Calculated properties

Formula; Symmetry; expt.; Theory; max. atomic-sphere spin moment ms [μB]
iron(II) sulfide (FeS); Cmme; FeS (hexagonal): ordered moment 4 μB (for Fe, neutron diffraction); r2SCAN+rVV10; 2.93
VCo5Ir6; Immm; -; DFT-r2SCAN; 2.14
VCrPt14; P4/mmm; -; DFT-r2SCAN; 2.97
Ca2MgIrO6; C2/m; -; DFT-r2SCAN; 1.13
Sc2HfZr4Ti; P4/mmm; -; DFT-r2SCAN; 1.14
MnCo2Al4; R-3m; -; DFT-r2SCAN; 3.17
plutonium hexaboride (PuB6); Pm-3m; -; DFT-r2SCAN; 5.10
Na2Mn2TiSe6; C2/m; -; DFT-r2SCAN; 3.80